LaFeSnO5 (P4/nmm) by r2SCAN+U+rVV10 -> formation energy from the elements -2.31 eV atom⁻¹
FeIn2SiSe6 (P-4) by r2SCAN+rVV10 -> largest local moment 3.34 Bohr magnetons, magnetisation μ0M 0.00 T, ferromagnetic stabilization energy relative to the lowest competing magnetic order -6 meV per magnetic atom
AlZr3N5 (C2/m) by r2SCAN+rVV10 -> ρ_calc 5.39 g/cm³, energy relative to competing phases 46 meV per atom, energy of cohesion 6.86 eV atom⁻¹
rhombohedral InBiTe3 (R-3m) by r2SCAN+rVV10 -> formation energy from the elements -0.32 eV atom⁻¹
rhombohedral WHfZnO6 (R3) by r2SCANh -> magnetic moment per atom 0.00 μ_B/atom
monoclinic Zn3O5C (P2/m) by r2SCAN+rVV10 -> cell volume per atom 9.9 Å3/atom
CoRu3 (P63/mmc) by DFT (r2SCAN) -> elastic shear modulus 158 GPa, Young's modulus of elasticity 401 GPa
Rb2Sr2Au3Bi (R-3m) by r2SCAN+rVV10 -> formation energy from the elements -0.59 eV atom⁻¹
monoclinic Hf11Ga5O22 (Pc), non-spin-polarized by DFT (r2SCAN) -> calculated band gap 0.00 eV
orthorhombic Ag3Sc2Sb3 (Amm2) by r2SCAN+rVV10 -> ρ_calc 7.15 g/cm³, energy relative to competing phases 22 meV per atom, energy of cohesion 3.83 eV atom⁻¹, density of states at the Fermi level 0.23 per eV per atom
Ti3SiO6 (P1) by r2SCAN+U -> magnetic moment per atom 0.03 μ_B/atom
cubic Ni4MnCe (F-43m) by DFT (r2SCAN) -> formation energy from the elements -0.31 eV atom⁻¹
KBaAs (F-43m) by hybrid DFT (HSE06) -> calculated band gap 1.54 eV
CdGaAsS (R3m) by DFT (r2SCAN) -> formation energy from the elements -0.62 eV atom⁻¹
tetragonal SnGa2Fe (P4/nmm) by DFT (r2SCAN) -> cell volume per atom 17.8 Å3/atom
tetragonal Co13Cu5O24 (I-4m2) by r2SCAN+U -> ρ_calc 6.26 g/cm³, energy relative to competing phases 5 meV per atom
tetragonal Tc4TaZr2C3 (I4/mmm) by DFT (r2SCAN) (remark: the magnetic order is undecided) -> largest local moment 0.21 Bohr magnetons, magnetisation μ0M 0.03 T, absolute spin polarisation at the Fermi level 30 %, ferromagnetic stabilization energy relative to the lowest competing magnetic order 2.8 meV per magnetic atom
tetragonal B2S (2 1 3) surface (I4_1/amd) by DFT (r2SCAN) -> surface energy σ 1.68 J m⁻²
orthorhombic Co2WNb (Cmmm) by DFT (r2SCAN) -> magnetic moment per atom 0.00 μ_B/atom
monoclinic WAlBa3N5 (P2_1/c) by DFT (r2SCAN) -> magnetic moment per atom 0.00 μ_B/atom
rhombohedral W3RhYO12 (01-12) surface (R-3) by DFT (r2SCAN) -> ionisation energy 7.00 eV
trigonal Au6Pd2CoMg9 (P-31m) by DFT (r2SCAN) -> elastic shear modulus 35 GPa, Young's modulus of elasticity 92 GPa
KZn2Po2 (I4/mmm) by DFT (r2SCAN) -> formation energy from the elements -0.32 eV atom⁻¹
triclinic Ga2FeMn (P-1) by DFT (r2SCAN) -> formation energy from the elements -0.11 eV atom⁻¹
triclinic Mo2V4O13 (P1) by r2SCAN+U -> elastic shear modulus 49 GPa, Young's modulus of elasticity 119 GPa
monoclinic Zr3PbO2 (C2/m) by DFT (r2SCAN) -> formation energy from the elements -2.02 eV atom⁻¹
cubic Ga2PdCo (Fm-3m) by DFT (r2SCAN) -> largest local moment 1.56 Bohr magnetons, magnetisation μ0M 0.00 T, absolute spin polarisation at the Fermi level 0.00 %, ferromagnetic stabilization energy relative to the lowest competing magnetic order -12 meV per magnetic atom
SrMg3In (R3m) by DFT (r2SCAN) -> ρ_calc 3.33 g/cm³, energy relative to competing phases 71 meV per atom, energy of cohesion 2.05 eV atom⁻¹, density of states at the Fermi level 0.54 per eV per atom
TiRuO4 (P-421m) by r2SCAN+U -> elastic shear modulus 106 GPa, Young's modulus of elasticity 278 GPa
hexagonal NbAlO3 (P6_3/mmc) by DFT (r2SCAN) -> magnetic moment per atom 0.00 μ_B/atom
Ba5C2F2 (R-3m) by DFT (r2SCAN) -> magnetic moment per atom 0.00 μ_B/atom
rhombohedral IrNi (01-15) surface (R-3m) by DFT (r2SCAN) -> electron work function 4.85 eV